Simulation summary

crystal & space group & case & method & remark & specific surface energy [J/m2] \\
\hline
lead hafnium oxide Pb$_2$HfO$_4$ & Pbam & (110) surface plane & r2SCAN & - & 0.3 \\
(001) Cs$_4$Al$_2$O$_6$ surface & C2/m & - & r2SCAN & - & 0.2 \\
cesium lithium tungsten oxide CsLiWO$_4$ & I$\bar{4}$ & (100) surface plane & r2SCAN & - & 0.3 \\
CsGe2Cl5 & Pmn21 & (201) surface & r²SCAN+rVV10 & - & 0.2 \\
niobium germanide Nb$_{19}$Ge$_5$ & P2/m & (001) surface plane & r2SCAN & - & 2.2 \\
Be2NiO3 & P42/mmc & (101) surface, no spin & r2SCAN & - & 1.6 \\
tantalum germanide Ta$_3$Ge & Cmcm & (130) surface plane & r2SCAN & - & 2.3 \\
strontium copper oxide Sr$_5$Cu$_2$O$_8$ & I4/mmm & (211) surface plane & r²SCAN+U & - & 1.1 \\
AlSb & Cm & (010) surface & r²SCAN+rVV10 & - & 0.7 \\
(C$_2$H$_6$)(CH$_4$)(HCl)$_2$(PBrF$_2$) & P1 & (111) surface plane & r²SCAN+rVV10 & perhaps lowered by a distortion & 0.1 \\
(11$\bar{1}$) CsAsS surface & C2/m & - & r²SCAN+rVV10 & - & 0.2 \\
Sr-Co-Al compound SrCo$_2$Al$_9$ & P6/mmm & (11$\bar{2}$0) surface plane, no spin & r2SCAN & - & 1.5 \\
(112) Ti$_3$Cs$_4$SiB$_4$O$_{16}$ surface & I$\bar{4}$2m & - & r2SCAN & - & 0.4 \\
(100) GaCd$_2$Ag$_2$AsSe$_6$ surface & Cm & - & r2SCAN & - & 0.3 \\
(33$\bar{1}$) LuBO$_3$ surface & C2/c & - & r2SCAN & - & 0.8 \\
sodium palladium germanide NaPd$_3$Ge$_2$ & P6/mmm & (20$\bar{2}$1) surface plane & r2SCAN & - & 0.9 \\
VB3 & C2/m & (100) surface & r2SCAN & - & 2.9 \\
Mg-Hg compound MgHg$_2$ & I4/mmm & (101) surface plane & PBEsol & - & 0.7 \\
titanium selenide TiSe$_7$ & P2$_1$/m & (100) surface plane & r²SCAN+D4 & - & 0.1 \\
vanadium iridium silicide V$_6$IrSi & F4$_1$32 & (331) surface plane & r2SCAN & - & 3.1 \\
zirconium nitride Zr$_2$N & P4$_2$/mnm & (101) surface plane & PBEsol & - & 2.4 \\
Ni2Be3Si & R-3m & (11-20) surface, no spin & r2SCAN & - & 2.0 \\
LiMgBi & Cmmm & (310) surface & r2SCAN & perhaps lowered by a distortion & 0.2 \\
NaCu2AsSe4 & I-42m & (102) surface & r2SCAN & - & 0.3 \\
(11$\bar{2}$0) Ge$_2$TeO$_6$ surface & P$\bar{3}$1m & - & r²SCAN+rVV10 & - & 0.9 \\
(11$\bar{2}$) CdCu$_2$SiTeSe$_3$ surface & Cm & - & r2SCAN & - & 0.4 \\
BeIn2SnAs2P2 & Fmm2 & (010) surface & r2SCAN & - & 0.7 \\
Ti4SiC3 & P63/mmc & (10-16) surface & PBEsol & - & 3.0 \\
hafnium telluride HfTe & P4/nmm & (001) surface plane & r²SCAN+D4 & - & 0.2 \\
(10$\bar{1}$1) ordered Ta$_{0.5}$Nb$_{1.5}$O$_3$ surface & R$\bar{3}$ & - & r2SCAN & - & 1.1 \\
Sr-Al compound Sr$_2$Al$_3$ & Fdd2 & (111) surface plane & r2SCAN & - & 0.7 \\
molybdenum boride MoB & I4$_1$/amd & (001) surface plane & r2SCAN & - & 2.9 \\